{"formula": "As1 Sn3 Te2", "sg": "#12", "case": "(001) surface, 19.7 Å film", "xc": "r2SCAN", "mean nearest-neighbour (NN) spacing [Å]": 2.967, "film thickness measured between the outermost atomic centers [Å]": 17.91, "minimum distance between any two atoms [Å]": 2.790}
{"formula": "Ca1 Ni2 Sb2 Zr1", "sg": "#160", "case": "(112̄0) surface, 4.3 Å film", "xc": "r2SCAN", "mean nearest-neighbour (NN) spacing [Å]": 2.495, "film thickness measured between the outermost atomic centers [Å]": 2.785, "minimum distance between any two atoms [Å]": 2.321}
{"formula": "Ag1 In2 Ni2", "sg": "#156", "case": "(112̄0) surface, 6.4 Å film", "xc": "r2SCAN", "mean nearest-neighbour (NN) spacing [Å]": 2.559, "film thickness measured between the outermost atomic centers [Å]": 4.530, "minimum distance between any two atoms [Å]": 2.472}
{"formula": "Fe1 Lu1 N1 O1", "sg": "#123", "case": "(110) surface, 6.9 Å film", "xc": "PBEsol", "mean nearest-neighbour (NN) spacing [Å]": 2.139, "film thickness measured between the outermost atomic centers [Å]": 4.614, "minimum distance between any two atoms [Å]": 2.106}